Calculated properties

We ran GGA-PBEsol on a (001)-oriented surface of bcc Cr (9.9 Å thick film) (remark: doubtful) and found that its density of states N(E) averaged over approximately EF ± 0.2 eV is 1.241 states/eV per atom.
When the (11-20) surface of HfSe [P-6m2] (8.7 Å film) is calculated with rSCAN, the density of states N(E) averaged over approximately EF ± 0.2 eV is 0.506 states/eV per atom.
When a (10-10)-oriented surface of Pd6GeSi2 [P-62m] (5.7 Å thick film) is calculated with optB88-vdW, the density of states N(E) averaged over approximately EF ± 0.2 eV is 0.308 states/eV per atom.
When the (001) surface of Ru2Al3 [I4/mmm] (7.2 Å film) is calculated with LDA (remark: doubtful), the density of states N(E) averaged over approximately EF ± 0.2 eV is 0.224 states/eV per atom.
When a 2D slab of TaSnS2Se2 [Pm] (layer count 1) is calculated with r²SCAN+SOC, the density of states N(E) averaged over approximately EF ± 0.2 eV is 0.410 states/eV per atom.
We ran GGA-PBEsol on a (100)-oriented surface of PtPb4 [P4/nbm] (6.7 Å thick film) and found that its density of states N(E) averaged over approximately EF ± 0.2 eV is 0.351 states/eV per atom.
When a (010)-oriented surface of Zr2TiNbN4 [C2/m] (4.7 Å thick film) is calculated with GGA-PBE, the density of states N(E) averaged over approximately EF ± 0.2 eV is 0.591 states/eV per atom.
When a (10-10)-oriented surface of ZrTa2C3 [P-3m1] (8.3 Å thick film) is calculated with vdW-DF-cx, the density of states N(E) averaged over approximately EF ± 0.2 eV is 0.335 states/eV per atom.
We ran GGA-PBE on the (100) surface of CaAgNiP2 [I-4m2] (4.0 Å film) and found that its density of states N(E) averaged over approximately EF ± 0.2 eV is 0.500 states/eV per atom.
We ran GGA-PBEsol on a (100)-oriented surface of BaCu2As2 [I4/mmm] (4.2 Å thick film) and found that its density of states N(E) averaged over approximately EF ± 0.2 eV is 0.483 states/eV per atom.
When the (010) surface of Ta2AsP [Imm2] (6.8 Å film) is calculated with GGA-PBE, the density of states N(E) averaged over approximately EF ± 0.2 eV is 0.535 states/eV per atom.
When a film with its surfaces parallel to the (010) planes of TiSi (~8 Å thick) is calculated with r²SCAN, the density of states N(E) averaged over approximately EF ± 0.2 eV is 0.763 states/eV per atom.